DFT results

amorphous WO3 with 4.1 OH per nm² (a model of tungsten's native oxide), MoOCl4 adsorbed, 1.46 nm² cell; optB88-vdW//r2SCAN+rVV10 (remark: not checked against measurements; one patch of a glass that a learned potential made); energy of molecular adsorption, with negative values meaning bound: -1.02 eV
CH3C(CH2)(CH3)N on Si-terminated tetragonal WSi2(112); rev-vdW-DF2 (remark: this method missed its lab check); formation energy w.r.t. CH4(g) + NH3(g) + H2(g): 1.79 eV
pair of neutral S atoms in vacuum, energies in the center-of-mass system, collision at zero impact parameter, lowest state found; scalar-relativistic ωB97M-V (remark: not checked against measurements); distance of closest approach at 1 eV: 1.480 Å; distance of closest approach at 3 eV: 1.435 Å; distance of closest approach at 10 eV: 1.326 Å; distance of closest approach at 30 eV: 1.164 Å; distance of closest approach at 100 eV: 0.919 Å; distance of closest approach at 300 eV: 0.651 Å
the gas-phase dissociative ionization e⁻ + SeCl(NH2) → SeCl + NH2⁺ + 2 e⁻; B2GP-PLYP-D3(BJ)//ωB97X-D3(BJ) (remark: not checked against measurements); thermochemical threshold at 0 K: 13.63 eV
SnO2 (P42/mnm) heavily doped with Bi to 1.7×10²¹ cm⁻³ (6.25% substitution of Sn), neutral dopants on a regular lattice, r2SCAN cell of the dopant-free crystal, SOC off; HSE06 on r2SCAN geometries (remark: not checked against measurements); total spin moment per impurity: 1 Bohr magnetons; local magnetic moment of Bi: 0.30 Bohr magnetons; magnetic moment on the neighbours of Bi: 0.61 Bohr magnetons
LiSnS2 [R-3m], r2SCAN structure; LAK (remark: the lattice has imaginary phonons at 295 K in one or more functionals); G/A (ballistic) across (0001): 0.336 ×10¹⁵ S/m²; G/A (ballistic) across (10-10): 0.376 ×10¹⁵ S/m²; G/A (ballistic) across (11-20): 0.374 ×10¹⁵ S/m²; G/A (ballistic) across (10-11): 0.370 ×10¹⁵ S/m²
gas-phase SiClBr2I fragmenting into SiClBr2 and atomic iodine; r2SCAN-D4//ωB97X-D3(BJ) (remark: not checked against measurements); BDE(0 K): 2.87 eV
near-interface V_O, SiO2 on Si-strained Si0.75Ge0.25(001), in a-SiO2, 2.7 Å from interface 1, site bonded to 2 Si, EF at the Si0.75Ge0.25 VBM, referenced to molecular O2; HISS (remark: one site in one model; not checked against measurements); formation energy (q = +1): 8.85 eV; formation energy (q = 0): 5.90 eV
gas-phase dissociative electron attachment e⁻ + RuCp2 → RuCp⁻ + Cp; B2GP-PLYP-D3(BJ)//ωB97X-D3(BJ) (remark: not checked against measurements; a ground state's spin is unsure); thermochemical threshold at 0 K: 5.90 eV
an isolated pair of neutral La and Pt atoms, lowest electronic state found, relative to the separate atoms; scalar-relativistic PBE0 (remark: not checked against measurements); interaction energy at a separation of 0.4 Å: 9159.4 eV; interaction energy at a separation of 0.45 Å: 6396.9 eV; interaction energy at a separation of 0.5 Å: 4617.2 eV; interaction energy at a separation of 0.6 Å: 2548.2 eV; interaction energy at a separation of 0.7 Å: 1458.9 eV; interaction energy at a separation of 0.8 Å: 874.2 eV
a 4-layer stack of WS2 in AbA CaC BcB CbC stacking, sites lettered from the bottom, anions in capitals; DFT-LDA (remark: not checked against measurements; the LDA lacks long-range dispersion); layer-layer binding energy per vdW interface: 12.29 meV/Å²
a-InGaZnO4 at a low density of 4.75 g/cm³, O atom (bonded to 1 In, 1 Ga and 1 Zn at 1.82 to 2.05 Å), no defects, quench #3; DFT (r2SCAN) (remark: such values missed their lab check; a learned potential made the glass); ¹⁷O quadrupolar coupling constant C_Q: 4.95 MHz; quadrupolar asymmetry parameter ηQ: 0.63